{"compound": "KNbO3/SrZr0.75Ti0.25O3 on KTa0.5Nb0.5O3(001)", "method": "a dielectric-dependent hybrid + spin-orbit coupling", "remark": "this method failed a lab check: barrier for electrons", "band offset CBM(SrZr0.75Ti0.25O3) − CBM(KNbO3) [eV]": 1.71}
{"compound": "KxAg1−xNbO3 (x = 0.5)/CaSnO3, coherently strained to (001)-oriented SrTiO3", "method": "a dielectric-dependent hybrid + spin-orbit coupling", "remark": "this method failed a lab check: barrier for electrons", "band offset CBM(CaSnO3) − CBM(K0.5Ag0.5NbO3) [eV]": 1.37}
{"compound": "film of NaCl(100) on Cu2HgGeS4(001)", "method": "r2SCAN+rVV10", "work of separation (WoS) [J/m2]": 0.360, "shortest interatomic distance across the interface [Å]": 2.63, "dipole potential step across the interface [eV]": -0.559}
{"compound": "Ca4Pd3Pt", "space_group": "#123", "method": "r²SCAN", "heat of formation [eV/atom]": -0.73}
{"compound": "P6/mmm MgB2(10-11) on P63mc MgTe(10-10)", "method": "r2SCAN+rVV10", "remark": "this method failed a lab check: work of separation", "work of separation (WoS) [J/m2]": 0.887}
{"compound": "BaF2(110)/Ag2GeS3(110) interface", "method": "r2SCAN+rVV10 with HSE06 band edges", "band offset VBM(BaF2) − VBM(Ag2GeS3) [eV]": -3.28, "band offset CBM(BaF2) − CBM(Ag2GeS3) [eV]": 3.93}
{"compound": "film of Au(111) on NaErS2(0001)", "method": "r2SCAN+rVV10", "remark": "this method failed a lab check: work of separation", "work of separation (WoS) [J/m2]": 0.498}
{"compound": "MoTe2/PtSeS vdW heterojunction", "method": "r2SCAN+rVV10 with HSE06 band edges", "band offset CBM(MoTe2) − CBM(PtSeS) [eV]": 0.698}
{"compound": "film of SrBiO3(010) on BaSnO3(110)", "method": "r2SCAN+rVV10", "work of separation (WoS) [J/m2]": 2.47, "shortest interatomic distance across the interface [Å]": 2.04, "dipole potential step across the interface [eV]": -0.500}
{"compound": "W4Cr", "space_group": "#139", "method": "r²SCAN", "heat of formation [eV/atom]": 0.10}
{"compound": "TiAl(101) on ZrO2(110) (polar orthorhombic hafnia structure)", "method": "r2SCAN+rVV10", "remark": "this method failed a lab check: a work of adhesion's change between two substrates", "interfacial cleavage energy [J/m2]": 1.96, "adhesion work (no more than twice the surface energy of the metal) [J/m2]": 1.96, "wetting angle θ [degrees]": 92.3}
{"compound": "P63mc PbI2(0001) on R-3m KSmS2(10-14)", "method": "r2SCAN+rVV10 with HSE06 band edges", "remark": "4f levels left out", "band offset VBM(PbI2) − VBM(KSmS2) [eV]": -1.12, "band offset CBM(PbI2) − CBM(KSmS2) [eV]": -2.02}